Within ωB97M-V/SMD//B3LYP-D4, the aqueous cleavage of the Si-N bond of SiCl(OH)2-NHSiH3 (a cluster model of nitride with leftover Cl) by water (helped by H3PO4) (3 further explicit waters, etchant at 1 mol/L, associative path) (remark: this method missed its lab check; ωB97M-V's Si-N barriers are far below those from measured etch rates) is found to have a free energy of activation ΔG$_{act}$ (25 °C, max. rise from reactants or any prior minimum) of 48.8 kJ mol⁻¹, a decadic logarithm of the Eyring–Polanyi rate per bond in s⁻¹ at 25 °C with etchant at 1 mol dm⁻³ of 4.2 and a decimal logarithm of the second-order Eyring rate coefficient per bond in dm³ mol⁻¹ s⁻¹ at 25 °C and infinite dilution of 4.2.

the reaction Ti(CH3)2Cp2* → Ti(CH3)2(Cp)* + (Cp)* on Si-terminated C54-TiSi2(111) was studied in RPBE//rev-vdW-DF2 (remark: a much lower path may exist; DFT didn't follow the whole path), where its transition-state energy relative to the gas-phase reactant equals 1.91 eV.

Within rev-vdW-DF2, the dissociation of adsorbed HCOOH into adsorbed COOH and H on Ru(0001) (remark: this method missed its lab check) is found to have an E$_a$ from the adsorbed reactant of 0.22 eV and a transition-state energy relative to the gas-phase reactant of -0.62 eV.

Within r2SCAN-D4//ωB97X-D3(BJ), the gas-phase dissociative ionization e⁻ + InH2(tBu) → InH2 + tBu⁺ + 2 e⁻ (remark: not checked against measurements) is found to have a thermodynamic threshold (T = 0 K) of 8.66 eV.